DFT results

AgAlSiTe4 (I-4) | r²SCAN+rVV10 | elastic constant (C16): 0.3 GPa
LaCu3S3 (R-3) | DFT (r2SCAN) | bulk over shear modulus: 2.40 | longitudinal sound speed: 4.78 km/s | transverse sound speed: 2.48 km/s | mean sound speed: 2.77 km/s | Debye temperature: 310 K | minimum lattice thermal conductivity: 0.77 W/(m K)